Relaxed structures from a DFT study of these cases:
- a Si dangling bond (backed by two O and one Si) with Al in place of the Si near the interface of SiO2 on Si(001) (model 2)
- a Si dangling bond (backed by two O and one Si) near the interface of SiO2 on Si(001) (model 2)

They can include metastable forms and reference structures, such as a clean host or a free molecule. Learned potentials proposed many of the starting structures, and made any amorphous part.

A periodic cell (AlH5O84Si166, charge -2), relaxed in r2SCAN:
256
Lattice="12.1738 0 0 0 12.1738 0 0.0833 -0.0539 29.9199" pbc="T T T"
H 12.142 8.175 0.045
Si 9.088 6.939 0.193
Si 7.037 10.737 0.532
Si 4.126 5.25 0.668
O 7.874 7.922 0.656
Si 0.956 0.399 0.802
O 8.631 5.561 0.909
H 3.545 1.232 1.122
Si 10.077 3.002 1.093
O 3.898 6.805 1.052
Si 11.184 7.75 1.081
O 2.069 11.419 1.135
Si 4.932 1.758 1.223
Si 0.039 4.091 1.22
Si 10.93 11.635 1.248
Si 7.339 8.836 1.935
O 3.015 9.105 1.874
Si 6.168 0.049 2.21
Si 8.756 4.591 2.229
Si 1.157 2.329 2.287
Si 4.759 3.761 2.368
Si 3.568 7.656 2.411
Si 9.947 1.141 2.477
Si 12.079 6.068 2.458
Si 11.018 9.65 2.459
Si 2.537 10.566 2.453
Si 6.762 4.279 3.531
Si 5.614 8.006 3.505
Si 7.955 0.659 3.63
Si 9.055 9.19 3.616
Si 4.374 11.5 3.615
Si 2.978 3.007 3.676
Si 1.822 6.683 3.697
Si 10.295 5.462 3.816
Si 0.66 10.225 3.824
Si 11.673 1.81 3.871
Si 6.158 6.133 4.896
Si 3.704 1.17 4.976
Si 7.337 2.48 4.981
Si 2.419 4.847 5.044
Si 9.665 7.354 5.042
Si 4.968 9.722 5.018
Si 8.518 10.996 5.018
Si 0.075 12.108 5.132
Si 10.997 3.658 5.152
Si 1.25 8.436 5.167
Si 5.52 1.835 6.345
Si 4.319 5.488 6.305
Si 1.921 0.572 6.422
Si 9.136 3.039 6.423
Si 7.884 6.712 6.406
Si 11.528 7.895 6.433
Si 3.132 9.103 6.405
Si 6.731 10.37 6.411
Si 10.36 11.546 6.409
Si 0.643 4.284 6.476
Si 6.126 0.025 7.749
Si 4.922 3.667 7.706
Si 3.711 7.281 7.747
Si 9.76 1.203 7.768
Si 1.278 2.418 7.763
Si 8.53 4.881 7.766
Si 12.17 6.098 7.818
Si 7.307 8.54 7.773
Si 10.962 9.732 7.787
Si 2.518 10.93 7.78
Si 7.946 0.598 9.134
Si 11.609 1.813 9.109
Si 3.11 3.049 9.095
Si 6.719 4.262 9.129
Si 1.865 6.723 9.12
Si 5.495 7.924 9.14
Si 9.131 9.132 9.136
Si 0.651 10.342 9.112
Si 4.327 11.58 9.137
Si 10.345 5.48 9.159
Si 2.494 4.876 10.441
Si 0.046 -0.008 10.477
Si 3.702 1.229 10.492
Si 7.325 2.416 10.487
Si 10.969 3.626 10.475
Si 6.137 6.109 10.487
Si 9.744 7.329 10.502
Si 1.256 8.543 10.507
Si 4.911 9.761 10.51
Si 8.55 10.956 10.513
Si 1.876 0.588 11.849
Si 9.138 3.027 11.85
Si 0.655 4.271 11.765
Si 4.311 5.489 11.823
Si 11.569 7.963 11.846
Si 5.515 1.813 11.882
Si 7.934 6.741 11.883
Si 3.078 9.182 11.874
Si 6.734 10.347 11.89
Si 10.404 11.554 11.85
Si 1.268 2.455 13.124
Si 12.148 6.077 13.095
Si 9.74 1.183 13.202
Si 4.955 3.683 13.206
Si 8.526 4.877 13.179
Si 3.742 7.336 13.162
Si 7.401 8.581 13.294
Si 11.004 9.773 13.289
Si 2.452 10.972 13.314
Si 6.058 12.137 13.268
Si 1.814 6.77 14.35
Si 11.613 1.855 14.463
Si 3.104 3.034 14.481
Si 10.331 5.529 14.49
Si 7.906 0.541 14.583
Si 6.75 4.321 14.627
Si 5.557 7.919 14.584
Si 9.248 9.156 14.708
Si 0.631 10.377 14.731
Si 4.271 11.497 14.732
Si 2.396 4.936 15.631
Si 10.914 3.648 15.795
Si 3.668 1.274 15.948
Si 7.379 2.43 15.878
Si 9.677 7.205 15.932
Si 12.155 0.164 15.989
Si 6.059 6.114 16.033
Si 1.304 8.428 15.954
Si 4.916 9.602 16.112
Si 8.511 10.991 16.101
Si 0.544 4.511 16.964
Si 3.943 5.964 17.02
Si 11.684 7.41 17.07
Si 10.109 0.258 17.225
Si 5.545 1.945 17.228
Si 9.333 2.585 17.193
Si 1.782 0.933 17.317
O 7.041 6.431 17.275
Si 3.271 8.261 17.296
Si 6.828 9.916 17.465
O 0.066 5.948 17.615
O 5.236 3.293 18.086
H 2.147 11.988 18.222
O 5.992 0.806 18.294
Si 1.418 3.012 18.499
Al 7.363 7.631 18.511
O 11.466 8.249 18.45
O 9.128 3.313 18.679
Si 4.204 4.383 18.708
O 3.022 8.52 18.912
Si 6.051 11.507 18.976
O 2.835 3.575 19.105
O 9.828 10.116 19.17
O 8.944 7.654 19.258
Si 10.224 8.57 19.436
Si 10.466 11.58 19.37
O 4.552 11.261 19.593
O 0.382 2.897 19.753
O 6.175 7.32 19.75
O 12.041 11.591 19.84
O 4.875 4.95 20.06
Si 8.863 3.155 20.267
O 7.068 11.597 20.255
O 7.859 1.917 20.525
Si 2.914 8.286 20.512
O 9.652 0.048 20.628
Si 5.325 6.381 20.697
O 2.325 12.126 20.757
O 1.386 7.928 20.908
O 10.906 8.582 20.917
Si 3.664 11.205 20.931
Si 8.111 0.391 21.005
O 10.265 2.855 21.026
O 8.182 4.448 20.982
O 3.929 7.155 21.081
Si 0.747 12.038 21.131
Si 11.86 2.699 21.184
O 3.252 9.684 21.253
O 0.168 1.254 21.726
Si 12.135 7.87 21.659
O 11.718 6.31 21.768
O 6.197 5.9 22.01
O 4.548 11.723 22.186
O 0.135 3.786 22.287
Si 7.282 4.742 22.308
O 0.655 10.939 22.294
H 7.942 0.259 22.457
O 6.59 3.336 22.776
Si 12.005 5.232 22.913
O 12.215 8.577 23.14
Si 12.201 10.147 23.528
O 8.211 5.187 23.579
Si 4.574 -0.031 23.733
O 1.135 5.741 23.709
O 4.929 1.537 23.792
O 10.704 10.726 23.783
O 10.801 5.245 23.983
Si 6.095 2.59 24.115
O 3.118 11.849 24.381
Si 9.405 4.754 24.581
O 5.686 11.353 24.592
O 9.517 3.138 24.711
O 8.195 10.617 24.759
O 7.299 1.797 24.878
O 0.949 10.401 24.854
O 3.23 5.192 25.017
O 5.606 6.326 24.971
O 6.316 8.851 24.951
Si 9.717 11.069 25.011
O 5.478 3.709 25.1
O 9.655 0.507 25.24
Si 1.643 5.38 25.176
Si 6.713 10.37 25.326
Si 8.819 1.884 25.442
Si 4.737 5.069 25.499
Si 2.366 10.916 25.454
O 0.973 3.959 25.625
Si 6.05 7.577 25.885
O 3.312 9.665 25.867
O 9.205 5.43 26.052
O 1.28 6.607 26.179
O 10.289 10.15 26.216
O 2.918 2.408 26.554
O 7.39 7.231 26.72
O 0.455 1.536 26.814
Si 1.389 2.885 26.77
O 2.132 11.71 26.844
O 4.868 7.889 26.947
O 8.789 2.222 27.023
O 6.659 10.531 26.96
H 3.642 2.642 27.145
O 4.72 5.136 27.119
Si 8.291 6.003 27.256
Si 3.732 8.977 27.279
O 12.017 8.484 27.485
Si 1.091 7.412 27.573
Si 11.121 9.854 27.556
Si 0.906 0.201 27.65
O 7.309 4.798 27.747
O 11.996 11.192 27.835
O 2.426 8.276 27.925
O 5.442 2.902 28.078
Si 5.776 4.496 28.146
O 1.178 3.66 28.158
O 5.507 0.283 28.265
O 4.411 10.048 28.305
Si 5.833 10.855 28.345
O 9.297 0.141 28.492
Si 8.89 1.71 28.534
O 9.167 6.571 28.504
O 0.918 6.255 28.712
O 10.005 9.769 28.755
Si 5.873 1.662 29.043
O 1.297 0.706 29.143
O 7.468 1.806 29.292
Si 1.324 4.774 29.299
O 9.889 2.639 29.4
O 5.506 5.119 29.603
Si 9.403 11.081 29.581
O 2.895 4.734 29.754

A periodic cell (AlH5O84Si166, charge +1, net moment 1 μB), relaxed in r2SCAN:
256
Lattice="12.1738 0 0 0 12.1738 0 0.0833 -0.0539 29.9199" pbc="T T T"
H 12.139 8.174 0.063
Si 9.073 6.938 0.197
Si 7.019 10.738 0.525
Si 4.114 5.243 0.666
O 7.862 7.921 0.671
Si 0.938 0.395 0.808
O 8.613 5.563 0.922
H 3.528 1.224 1.126
Si 10.063 2.996 1.08
O 3.877 6.793 1.072
Si 11.168 7.745 1.085
Si 4.916 1.751 1.214
Si 0.026 4.086 1.211
O 2.042 11.41 1.157
Si 10.907 11.632 1.253
Si 7.316 8.839 1.93
O 2.981 9.089 1.908
Si 6.147 0.041 2.207
Si 8.737 4.581 2.225
Si 1.135 2.324 2.29
Si 4.74 3.749 2.366
Si 3.545 7.641 2.423
Si 9.919 1.137 2.479
Si 12.056 6.057 2.458
Si 10.99 9.643 2.462
Si 2.511 10.556 2.466
Si 6.74 4.266 3.531
Si 5.594 7.995 3.519
Si 7.927 0.653 3.636
Si 9.027 9.183 3.627
Si 4.357 11.492 3.622
Si 2.958 2.995 3.674
Si 1.79 6.662 3.712
Si 10.275 5.449 3.819
Si 0.624 10.216 3.838
Si 11.647 1.806 3.869
Si 6.134 6.118 4.898
Si 3.677 1.158 4.98
Si 7.306 2.472 4.99
Si 9.64 7.34 5.041
Si 4.938 9.707 5.023
Si 8.488 10.988 5.023
Si 2.397 4.825 5.052
Si 0.041 12.1 5.135
Si 10.976 3.648 5.157
Si 1.224 8.42 5.171
Si 4.29 5.477 6.312
Si 1.892 0.563 6.422
Si 5.485 1.83 6.355
Si 9.11 3.031 6.422
Si 7.854 6.702 6.411
Si 11.494 7.884 6.44
Si 3.098 9.093 6.416
Si 6.702 10.362 6.418
Si 10.331 11.538 6.416
Si 0.617 4.266 6.488
Si 4.881 3.66 7.722
Si 6.091 0.014 7.75
Si 9.732 1.195 7.768
Si 1.25 2.396 7.778
Si 8.508 4.87 7.763
Si 12.15 6.086 7.819
Si 3.68 7.264 7.752
Si 7.279 8.528 7.774
Si 10.936 9.722 7.79
Si 2.478 10.918 7.786
Si 7.917 0.591 9.124
Si 11.578 1.784 9.122
Si 3.061 3.047 9.124
Si 6.687 4.253 9.124
Si 1.83 6.715 9.132
Si 5.458 7.92 9.14
Si 9.103 9.123 9.139
Si 0.62 10.332 9.128
Si 4.289 11.585 9.135
Si 10.317 5.466 9.156
Si 3.668 1.222 10.505
Si 7.289 2.403 10.474
Si 10.95 3.609 10.469
Si 2.436 4.877 10.476
Si 6.106 6.099 10.475
Si 9.727 7.314 10.498
Si 1.224 8.529 10.521
Si 4.866 9.758 10.5
Si 8.522 10.95 10.502
Si 12.187 12.137 10.513
Si 9.117 2.982 11.82
Si 0.585 4.264 11.817
Si 4.278 5.484 11.82
Si 1.849 0.587 11.87
Si 5.487 1.819 11.887
Si 7.902 6.736 11.86
Si 11.537 7.943 11.867
Si 3.04 9.193 11.877
Si 6.689 10.377 11.853
Si 10.361 11.512 11.881
Si 8.498 4.84 13.112
Si 3.706 7.33 13.14
Si 9.72 1.159 13.205
Si 1.252 2.451 13.157
Si 4.917 3.686 13.212
Si 12.098 6.083 13.169
Si 7.347 8.6 13.227
Si 10.972 9.72 13.333
Si 2.416 10.965 13.332
Si 6.029 12.143 13.264
Si 1.812 6.738 14.367
Si 11.595 1.814 14.47
Si 3.085 3.047 14.526
Si 10.227 5.44 14.529
Si 5.516 7.98 14.529
Si 7.88 0.547 14.577
Si 6.761 4.292 14.587
Si 9.116 9.186 14.716
Si 4.245 11.521 14.73
Si 0.597 10.367 14.756
Si 2.535 4.991 15.705
Si 10.96 3.608 15.817
Si 7.404 2.436 15.876
Si 6.298 6.221 15.879
Si 9.439 7.171 15.95
Si 1.215 8.372 15.929
Si 12.135 0.145 16.026
Si 3.664 1.278 15.976
Si 4.856 9.619 16.093
Si 8.464 11.02 16.131
O 7.807 6.774 16.729
Si 0.599 4.511 16.98
Si 4.189 6.029 17.082
Si 11.582 7.358 17.122
Si 5.575 1.94 17.231
Si 9.352 2.568 17.217
Si 10.096 0.243 17.271
Si 1.78 0.91 17.346
Si 3.231 8.258 17.294
Si 6.768 9.94 17.469
O 12.14 5.9 17.621
O 5.314 3.296 18.092
H 2.153 11.959 18.238
O 6.047 0.789 18.265
Al 7.511 7.717 18.417
O 11.522 8.289 18.435
Si 1.437 2.991 18.523
O 9.118 3.327 18.67
Si 4.268 4.355 18.736
O 2.987 8.57 18.883
O 2.881 3.565 19.033
Si 6.048 11.524 19.018
O 9.062 7.66 19.175
O 9.857 10.124 19.211
O 6.285 6.982 19.374
Si 10.471 11.6 19.433
Si 10.316 8.604 19.473
O 4.548 11.313 19.606
O 0.445 2.913 19.796
O 12.052 11.633 19.849
O 4.858 4.877 20.135
Si 8.887 3.143 20.273
O 7.091 11.588 20.261
O 7.872 1.91 20.513
Si 2.976 8.312 20.493
Si 5.438 6.335 20.579
O 9.651 0.035 20.692
O 2.333 -0.019 20.765
O 4.138 7.264 20.914
O 1.491 7.855 20.943
O 11.018 8.584 20.919
Si 8.108 0.397 21.044
O 10.299 2.813 20.979
O 8.244 4.446 20.982
Si 3.669 11.242 20.961
Si 11.885 2.7 21.217
O 3.265 9.71 21.237
Si 0.761 12.049 21.159
Si 12.229 7.849 21.696
O 0.184 1.257 21.761
O 11.756 6.308 21.775
O 6.344 5.998 21.894
O 4.562 11.738 22.205
O 0.116 3.788 22.319
Si 7.34 4.781 22.301
O 0.667 10.919 22.282
H 7.9 0.28 22.488
O 6.569 3.418 22.755
Si 12.023 5.243 22.945
O 0.115 8.573 23.157
Si 12.227 10.149 23.545
O 8.252 5.21 23.578
O 1.169 5.742 23.711
Si 4.596 0.003 23.756
O 4.958 1.569 23.767
O 10.72 10.703 23.779
O 10.823 5.29 24.01
Si 6.115 2.631 24.097
O 3.138 11.887 24.401
Si 9.433 4.774 24.603
O 5.71 11.383 24.603
O 9.561 3.16 24.718
O 7.341 1.832 24.812
O 8.211 10.627 24.76
O 6.326 8.866 24.946
O 0.969 10.437 24.858
O 3.246 5.183 25.029
O 5.613 6.339 24.953
Si 9.735 11.074 25.008
O 5.509 3.724 25.114
O 9.68 0.519 25.21
Si 1.661 5.374 25.188
Si 6.728 10.382 25.33
Si 8.846 1.895 25.422
Si 4.756 5.082 25.505
Si 2.386 10.944 25.469
O 0.978 3.953 25.617
Si 6.055 7.589 25.876
O 3.325 9.685 25.866
O 9.211 5.439 26.069
O 1.284 6.598 26.188
O 10.307 10.168 26.22
O 2.912 2.399 26.567
O 7.388 7.234 26.719
O 0.447 1.534 26.824
Si 1.383 2.881 26.769
O 4.869 7.896 26.933
O 2.14 11.719 26.866
O 8.776 2.207 27.008
O 6.668 10.538 26.965
H 3.635 2.654 27.15
O 4.742 5.159 27.125
Si 8.289 6.012 27.265
Si 3.734 8.98 27.273
O 12.018 8.482 27.492
Si 1.095 7.414 27.573
Si 11.128 9.854 27.562
Si 0.904 0.203 27.662
O 7.321 4.804 27.773
O 2.428 8.28 27.919
O 12.003 11.188 27.863
O 5.438 2.915 28.085
O 1.163 3.666 28.153
Si 5.784 4.506 28.155
O 5.495 0.287 28.263
O 4.412 10.044 28.309
Si 5.823 10.86 28.334
O 9.289 0.134 28.492
Si 8.879 1.702 28.521
O 9.163 6.584 28.514
O 0.919 6.265 28.726
O 10.004 9.763 28.759
Si 5.867 1.666 29.033
O 1.286 0.713 29.161
O 7.462 1.797 29.291
Si 1.317 4.777 29.288
O 9.879 2.628 29.395
O 5.501 5.12 29.618
Si 9.393 11.072 29.571
O 2.883 4.722 29.763

A periodic cell (AlH5O84Si166, charge +2), relaxed in r2SCAN:
256
Lattice="12.1738 0 0 0 12.1738 0 0.0833 -0.0539 29.9199" pbc="T T T"
H 12.146 8.168 0.069
Si 9.076 6.925 0.192
Si 7.015 10.729 0.516
Si 4.117 5.236 0.661
O 7.867 7.906 0.68
Si 0.939 0.387 0.804
O 8.619 5.548 0.92
H 3.529 1.217 1.127
Si 10.069 2.985 1.079
O 3.88 6.784 1.079
Si 11.168 7.734 1.081
Si 4.917 1.742 1.207
Si 0.032 4.077 1.204
O 2.038 11.4 1.164
Si 10.906 11.624 1.253
Si 7.316 8.834 1.922
O 2.976 9.078 1.921
Si 6.148 0.03 2.202
Si 8.74 4.57 2.224
Si 1.137 2.315 2.288
Si 4.743 3.74 2.362
Si 3.546 7.631 2.425
Si 9.916 1.124 2.482
Si 12.058 6.046 2.454
Si 10.984 9.629 2.459
Si 2.508 10.548 2.469
Si 6.74 4.256 3.529
Si 5.598 7.986 3.527
Si 7.925 0.644 3.637
Si 9.021 9.175 3.633
Si 4.361 11.486 3.624
Si 2.962 2.986 3.67
Si 1.785 6.648 3.716
Si 10.277 5.44 3.819
Si 0.613 10.208 3.842
Si 11.647 1.802 3.866
Si 6.136 6.107 4.899
Si 3.678 1.149 4.981
Si 7.305 2.463 4.991
Si 9.639 7.329 5.039
Si 4.935 9.698 5.023
Si 8.484 10.979 5.027
Si 2.402 4.811 5.052
Si 0.035 12.091 5.136
Si 10.979 3.64 5.159
Si 1.223 8.408 5.169
Si 4.288 5.471 6.313
Si 1.891 0.561 6.42
Si 5.485 1.825 6.356
Si 9.108 3.027 6.421
Si 7.85 6.697 6.416
Si 11.486 7.879 6.443
Si 3.092 9.088 6.419
Si 6.698 10.359 6.424
Si 10.327 11.535 6.422
Si 0.617 4.262 6.489
Si 4.883 3.654 7.723
Si 6.086 0.009 7.756
Si 9.73 1.192 7.771
Si 1.253 2.39 7.779
Si 8.51 4.866 7.763
Si 12.154 6.08 7.82
Si 3.678 7.256 7.753
Si 7.275 8.521 7.778
Si 10.933 9.714 7.795
Si 2.473 10.911 7.788
Si 7.915 0.592 9.126
Si 11.577 1.786 9.121
Si 3.061 3.048 9.124
Si 6.683 4.254 9.125
Si 1.824 6.718 9.136
Si 5.448 7.921 9.144
Si 9.096 9.124 9.145
Si 0.617 10.333 9.132
Si 4.282 11.586 9.138
Si 10.312 5.468 9.157
Si 3.666 1.222 10.508
Si 7.289 2.405 10.473
Si 10.953 3.61 10.467
Si 2.436 4.875 10.476
Si 6.105 6.099 10.475
Si 9.726 7.312 10.502
Si 1.22 8.526 10.527
Si 4.858 9.755 10.506
Si 8.518 10.95 10.506
Si 12.184 12.137 10.514
Si 9.114 2.989 11.819
Si 0.581 4.271 11.818
Si 4.27 5.49 11.821
Si 1.846 0.594 11.871
Si 5.486 1.825 11.889
Si 7.894 6.742 11.862
Si 11.532 7.95 11.87
Si 3.031 9.199 11.884
Si 6.684 10.382 11.854
Si 10.359 11.516 11.881
Si 8.497 4.845 13.111
Si 3.706 7.331 13.148
Si 9.721 1.164 13.202
Si 1.252 2.457 13.156
Si 4.918 3.694 13.21
Si 12.094 6.086 13.17
Si 7.346 8.604 13.23
Si 10.969 9.726 13.336
Si 2.41 10.971 13.336
Si 6.028 12.147 13.264
Si 1.801 6.75 14.372
Si 11.592 1.823 14.47
Si 3.081 3.056 14.527
Si 10.22 5.451 14.53
Si 5.511 7.991 14.533
Si 7.88 0.556 14.577
Si 6.755 4.303 14.591
Si 9.113 9.195 14.72
Si 4.246 11.529 14.73
Si 0.592 10.378 14.759
Si 2.545 5.003 15.705
Si 10.96 3.62 15.812
Si 7.407 2.445 15.872
Si 6.301 6.233 15.883
Si 1.211 8.384 15.934
Si 12.132 0.155 16.028
Si 3.665 1.286 15.973
Si 9.436 7.18 15.955
Si 4.856 9.63 16.097
Si 8.463 11.028 16.135
O 7.806 6.782 16.728
Si 0.598 4.52 16.977
Si 4.189 6.041 17.086
Si 11.579 7.369 17.126
Si 5.577 1.948 17.233
Si 9.351 2.578 17.221
Si 10.096 0.251 17.279
Si 1.78 0.92 17.345
Si 3.23 8.27 17.298
Si 6.768 9.948 17.473
O 12.142 5.909 17.613
O 5.318 3.308 18.083
H 2.16 11.971 18.238
O 6.051 0.794 18.259
Al 7.509 7.724 18.427
O 11.522 8.299 18.436
Si 1.44 2.999 18.524
O 9.115 3.34 18.666
Si 4.272 4.362 18.738
O 2.988 8.577 18.884
O 2.886 3.568 19.024
Si 6.046 11.534 19.022
O 9.065 7.664 19.169
O 9.852 10.13 19.209
O 6.279 6.989 19.374
Si 10.47 11.602 19.443
Si 10.315 8.611 19.477
O 4.545 11.324 19.602
O 0.441 2.924 19.788
O 12.052 11.634 19.848
O 4.861 4.883 20.135
Si 8.885 3.151 20.273
O 7.092 11.595 20.26
O 7.872 1.915 20.503
Si 2.975 8.319 20.497
Si 5.437 6.341 20.585
O 9.65 0.039 20.697
O 2.331 -0.014 20.758
O 4.135 7.267 20.913
O 1.488 7.865 20.937
O 11.016 8.591 20.921
Si 8.106 0.406 21.047
O 10.299 2.819 20.97
O 8.24 4.452 20.981
Si 3.669 11.249 20.961
Si 11.884 2.707 21.213
O 3.269 9.716 21.235
Si 0.762 12.053 21.159
Si 12.229 7.854 21.698
O 0.184 1.263 21.751
O 11.758 6.313 21.773
O 6.344 6.004 21.896
O 4.563 11.748 22.201
O 0.118 3.794 22.313
Si 7.339 4.785 22.305
O 0.67 10.925 22.283
H 7.894 0.294 22.49
O 6.567 3.422 22.756
Si 12.025 5.247 22.943
O 0.119 8.577 23.157
Si 12.23 10.152 23.546
O 8.254 5.211 23.579
O 1.172 5.743 23.709
Si 4.597 0.005 23.755
O 4.959 1.572 23.769
O 10.722 10.705 23.777
O 10.826 5.291 24.008
Si 6.117 2.632 24.099
O 3.141 11.886 24.4
Si 9.437 4.774 24.601
O 5.713 11.382 24.596
O 9.564 3.159 24.718
O 7.345 1.831 24.81
O 8.214 10.627 24.756
O 6.329 8.864 24.941
O 0.97 10.438 24.86
O 3.249 5.178 25.027
O 5.618 6.334 24.954
Si 9.737 11.074 25.006
O 5.513 3.721 25.121
O 9.683 0.518 25.212
Si 1.664 5.368 25.184
Si 6.731 10.38 25.321
Si 8.849 1.894 25.419
Si 4.759 5.08 25.505
Si 2.39 10.942 25.468
O 0.983 3.947 25.613
Si 6.059 7.587 25.872
O 3.327 9.681 25.862
O 9.216 5.437 26.068
O 1.287 6.589 26.189
O 10.308 10.167 26.22
O 2.911 2.381 26.576
O 7.393 7.234 26.718
O 0.45 1.528 26.824
Si 1.386 2.875 26.764
O 4.874 7.893 26.932
O 2.144 11.712 26.868
O 8.777 2.203 27.009
O 6.67 10.536 26.959
H 3.645 2.669 27.129
O 4.74 5.157 27.126
Si 8.291 6.011 27.259
Si 3.736 8.975 27.267
O 12.021 8.477 27.493
Si 1.099 7.41 27.57
Si 11.133 9.849 27.557
Si 0.908 0.197 27.659
O 7.324 4.804 27.772
O 2.432 8.274 27.918
O 12.005 11.183 27.868
O 5.443 2.914 28.085
O 1.163 3.664 28.148
Si 5.787 4.506 28.151
O 5.495 0.283 28.261
O 4.412 10.04 28.307
Si 5.819 10.857 28.32
O 9.291 0.126 28.493
Si 8.88 1.696 28.517
O 9.165 6.579 28.513
O 0.922 6.264 28.73
O 10.009 9.754 28.759
Si 5.871 1.662 29.026
O 1.287 0.706 29.162
O 7.465 1.788 29.294
Si 1.321 4.775 29.28
O 9.883 2.616 29.398
O 5.505 5.115 29.619
Si 9.394 11.061 29.563
O 2.883 4.716 29.766
